- a-InGaZnO (In:Ga:Zn = 1:4:1), In atom (bonded to 5 O; 3.36 Å from the defect) at interstitial H (charge -1; as a hydroxyl; nearest metals Zn at 2.4 Å, Ga at 2.5 Å, Zn at 2.6 Å, Ga at 2.6 Å and In at 3.1 Å): HSE06 on r2SCAN geometries (remark: such values missed their lab check, which had only other elements; a learned potential made the glass; metals trap two of the electrons, and in HSE06 such forms are almost never as stable as charge +1; includes a lasting rearrangement of the glass) nuclear quadrupole interaction constant C_Q(¹¹⁵In) -193 MHz